titanium palladium nickel germanide (TiPd2NiGe2) in No. 115 by RPA@r²SCAN → formation energy -0.31 eV per atom
sodium nickel oxide (Na3NiO2) in No. 136, magnetic ordering: ferromagnetic by mBEEF (remark: doubtful: it includes the strain energy of another functional's geometry) → formation energy -1.25 eV per atom
Al7P5As2 in No. 119 by PBEsol → formation energy -0.53 eV per atom
211 MAX phase AlTa2C by PET-MAD-S 1.6 (machine-learned potential) → formation energy -0.62 eV per atom
Al2InNAs2 in No. 156 by PET-OMat-S (machine-learned potential) → formation energy -0.19 eV per atom
Nb-Ru-Fe-In compound NbRuFeIn in No. 216 by AM05 → formation energy -0.13 eV per atom
Ta-Ir compound TaIr in No. 62 by BEEF-vdW → formation energy -0.56 eV per atom
Mg3Au2Zn in Cmmm by PBEsol+D3 (remark: doubtful: it includes the strain energy of another functional's geometry) → formation energy -0.54 eV per atom